crystal, case, functional, remark, "minimum removal energy over the sites sampled, any ligands coming from the surface [eV]"
"SrO-terminated (001) surface of tetragonal SrTiO₃, bare before adsorbing 9.9 HBr per nm²", "removal of one surface atom as H2O(g), 1.21 nm² cell", rev-vdW-DF2//r2SCAN+rVV10, "not checked against measurements; a lower structure may exist; a rebuilt layer, which a real surface needn't reach; an upper bound", 1.65